Calculated properties

When rhombohedral VMoCr₂Ge in R3m, rhombohedral is calculated with r2SCAN, the shear modulus is 116 GPa and the Young's modulus E is 282 GPa.
We ran r2SCAN on tetragonal KTaN₂ in P4/nmm, tetragonal and found that its volume is 16.9 Å^3/atom.
We ran r2SCAN on Ca9Ag2Zn7 in Pmmm and found that its E_f is -0.20 eV atom⁻¹.
We ran r²SCAN+rVV10 on rhombohedral K₃Au₃As₂ in R3̄m, rhombohedral and found that its theoretical minimum direct energy gap is 1.07 eV.
When tetragonal VCrSb₄ in P4/nbm, tetragonal is calculated with r2SCAN, the E_f is 0.02 eV atom⁻¹.
When LiNbO3-type lead nickelate is calculated with PBE, the largest local moment is 1.19 Bohr magnetons, the μ_0M_s is 0.00 T, the absolute DOS spin polarization at EF is 0.0 % and the energy advantage of parallel spin alignment over the best alternative arrangement is -169 meV per magnetic atom.
When monoclinic Ga₃IrSe₃ in Cm, monoclinic is calculated with HSE06, the theoretical minimum direct energy gap is 2.30 eV.
We ran r²SCAN+rVV10 on rhombohedral Ni₅Si₂Te₈ in R3̄m, rhombohedral and found that its E_f is -0.25 eV atom⁻¹.
We ran r2SCAN on α-NaNH2 in Fddd and found that its E_f is -0.41 eV atom⁻¹. In the lab, NaNH2 (Fddd) shows a formation enthalpy of -28.4 kcal/mol (298 K).
We ran r2SCAN on rhombohedral silver tantalate in R3̄c, rhombohedral and found that its theoretical electronic band gap is 2.33 eV.
We ran r²SCAN+U on monoclinic LiV₂O₅ in C2/m, monoclinic and found that its E_f is -2.40 eV atom⁻¹.
We ran r²SCANh on cubic BaLu₂O₄ in Fd3̄m, cubic and found that its E_f is -3.55 eV atom⁻¹.